Computed values

HSE predicts that a (100) slab of CoPt3 (I4/mmm, tetragonal) (d_slab = 5.7 Å) (remark: doubtful: it includes the strain energy of another functional's geometry) has a specific surface energy of 1.86 J/m².
r²SCAN gives the (100) surface of Li4CuNCl2 (Immm) (9.0 Å film) a specific surface energy of 0.96 J/m².
mBEEF predicts that a (100) slab of Sc6AlN7 (C2/m, monoclinic) (d_slab = 9.8 Å) (remark: doubtful: it includes the strain energy of another functional's geometry) has a specific surface energy of 1.85 J/m².
r²SCAN+SOC predicts that a (100) slab of Pt4Pd4Bi (I4/mmm, tetragonal) (d_slab = 16.9 Å) (remark: doubtful: it includes the strain energy of another functional's geometry) has a specific surface energy of 1.69 J/m².
r²SCAN predicts that a (100) slab of Cs2IrCl4Br2 (I4/mmm, tetragonal) (d_slab = 3.7 Å) has a specific surface energy of 0.15 J/m².
HSEsol gives the (100) surface of SrNiGe2 (Cmmm) (6.2 Å film) (remark: doubtful: it includes the strain energy of another functional's geometry) a specific surface energy of 1.07 J/m².
r²SCAN predicts that a (101) slab of Ti4NbGa3 (I4/mcm, tetragonal) (d_slab = 6.7 Å) (remark: doubtful) has a specific surface energy of 1.98 J/m².
LDA gives a (100) slab of LaAg5Zn7 (C2, monoclinic) (d_slab = 9.1 Å) (remark: doubtful: it includes the strain energy of another functional's geometry) a specific surface energy of 1.26 J/m².
MACE-MPA-0 (machine-learned potential) predicts that a (100) slab of FeCoPt (I4mm, tetragonal) (d_slab = 6.7 Å) has a specific surface energy of 2.07 J/m².
GGA-PBEsol predicts that the (111) surface of AuAg3In8 (Pm-3m) (11.4 Å film) (remark: doubtful) has a specific surface energy of 0.61 J/m².
SOGGA gives a (010) slab of double perovskite Ca2FeOsO6 (d_slab = 11.0 Å) (remark: doubtful: it includes the strain energy of another functional's geometry) a specific surface energy of 1.33 J/m².
r²SCAN gives a (010) slab of LaZn2GaGe (Imm2, orthorhombic) (d_slab = 8.6 Å) a specific surface energy of 0.94 J/m².
optB88-vdW gives a (100) slab of TiNb2As (I-4, tetragonal) (d_slab = 10.2 Å) (remark: doubtful: it includes the strain energy of another functional's geometry) a specific surface energy of 2.19 J/m².
r²SCAN gives a (010) slab of ordered Mg0.5Cd0.25Hg0.25Se (Cm, monoclinic) (d_slab = 8.6 Å) a specific surface energy of 0.39 J/m².
HSEsol predicts that a (010) slab of SrNi2ZnF8 (Cmmm, orthorhombic) (d_slab = 10.5 Å) (remark: doubtful: it includes the strain energy of another functional's geometry) has a specific surface energy of 0.40 J/m².
HSE gives a (010) slab of CrGa2Sb2 (Ibam, orthorhombic) (d_slab = 5.8 Å) (remark: doubtful: it includes the strain energy of another functional's geometry) a specific surface energy of 0.19 J/m².
GGA-PBEsol predicts that the (111) surface of Rh3Ni (Pm-3m) (4.3 Å film) has a specific surface energy of 2.26 J/m².
rSCAN gives the (100) surface of Cs2PdH4 (P42/mnm) (15.3 Å film) (remark: doubtful: it includes the strain energy of another functional's geometry) a specific surface energy of 0.17 J/m².
PET-OMat-S (machine-learned potential) gives a (110) slab of VMnFeAl (F-43m, cubic) (d_slab = 6.0 Å) a specific surface energy of 2.44 J/m².
r²SCAN+SOC gives the (11-20) surface of Ta4ZnGaC2 (P-6m2) (7.7 Å film) (remark: doubtful: it includes the strain energy of another functional's geometry) a specific surface energy of 2.74 J/m².
r²SCAN predicts that a (110) slab of MgCu2SiS2Se2 (Fmm2, orthorhombic) (d_slab = 8.3 Å) has a specific surface energy of 0.76 J/m².
EAM (force field) predicts that a (0001) slab of Co3Al4 (R-3m, rhombohedral) (d_slab = 6.4 Å) has a specific surface energy of 1.98 J/m².
r²SCAN+rVV10 gives the (100) surface of Ni3Fe (P4/nmm) (3.7 Å film) (remark: doubtful: it includes the strain energy of another functional's geometry) a specific surface energy of 2.75 J/m².
MS-PBEl predicts that a (100) slab of CaZn2Al2 (I4/mmm, tetragonal) (d_slab = 8.2 Å) (remark: doubtful: it includes the strain energy of another functional's geometry) has a specific surface energy of 1.08 J/m².